Calculated properties

zinc-blende SiC, Au$_{\mathrm{Si}}$, 3C polytype, charge +2, spin 1/2, about C3v symmetry, nucleus: Au with 4 C at 2.09 to 2.10 Å, part of the defect, 2.1 Å from the atom with the most spin | HSE (remark: transition-metal guests' couplings missed their lab check; the orbital term is left out, and may be large) | ¹⁹⁷Au principal hyperfine coupling constant of smallest magnitude -26.6 MHz | intermediate-magnitude principal value of the ¹⁹⁷Au hyperfine tensor -98.6 MHz | ¹⁹⁷Au principal hyperfine coupling constant of largest magnitude -98.6 MHz | core contribution to the ¹⁹⁷Au Fermi-contact term (A$_{1c}$) -12.6 MHz